Within r²SCAN, an In atom (bonded to 5 O; 2.51 Å from the defect) at interstitial H (charge +1; as a hydroxyl; nearest metals Zn at 2.3 Å, Zn at 2.4 Å, In at 2.5 Å, In at 2.7 Å and Zn at 2.9 Å) in amorphous ternary oxide containing indium and zinc in a mole ratio of 1 to 5 (remark: such values missed their lab check, which had only other elements; a learned potential made the glass) is found to have a ¹¹⁵In quadrupolar coupling constant C_Q of -177 MHz and an EFG tensor asymmetry of 0.42.
An In atom (bonded to 4 O; to 5 O without the defect; 2.41 Å from the defect) at an O vacancy with one H 2.2 Å away (charge -1; as H on metal; the missing O was bonded to 2 In and 1 Zn; the metals nearest to the vacant site are In at 1.6 Å, Zn at 1.7 Å, In at 2.4 Å, Ga at 3.3 Å and In at 3.5 Å) in amorphous InGaZnO_x (In/Ga/Zn molar ratio 3/1/1) was studied in HSE06 on r²SCAN geometries (remark: such values missed their lab check, which had only other elements; a learned potential made the glass; it may ionize in a larger cell; metals trap two of the electrons, and in HSE06 such forms are almost never as stable as charge +1), where its ¹¹⁵In quadrupolar coupling constant C_Q equals 380 MHz.
Within HSE06 on r²SCAN geometries, an In atom (with a share of the trapped electrons; neighbours O at 2.07, 2.14 and 2.22 Å; nearest metal Zn at 2.58 Å; 1.84 Å from the defect) at an O vacancy (charge 0; the missing O was bonded to 3 In and 1 Zn; nearest metals Zn at 1.8 Å, In at 1.8 Å, In at 2.5 Å, In at 2.7 Å and Zn at 3.8 Å) in amorphous ternary oxide containing indium and zinc in a mole ratio of 2 to 1 (remark: such values missed their lab check, which had only other elements; a learned potential made the glass; the sign means little, as η is near 1) is found to have a ¹¹⁵In quadrupolar coupling constant C_Q of 321 MHz and an EFG tensor asymmetry of 0.97.
Within HSE06 on r²SCAN geometries, an In atom (bonded to 6 O; 2.76 Å from the defect) at an O vacancy holding two H (charge +2; as one H on metal and a hydroxyl; the missing O was bonded to 2 In and 1 Zn; nearest metals Zn at 1.8 Å, In at 2.2 Å, In at 2.5 Å, In at 3.4 Å and In at 3.4 Å) in amorphous ternary oxide containing indium and zinc in a mole ratio of 5 to 1 (remark: such values missed their lab check, which had only other elements; a learned potential made the glass) is found to have a ¹¹⁵In quadrupolar coupling constant C_Q of -126 MHz.